PBEsol predicts that CdI (P-3m1) (compare: mixture) has a volume in PBEsol of 37.12 Å³ per atom and a formation energy in PBEsol of -0.367 eV per atom.
PBEsol predicts that Cs11Sb3O13 (P1) (compare: mixture) has a volume in PBEsol of 27.70 Å³ per atom and a formation energy in PBEsol of -1.503 eV per atom.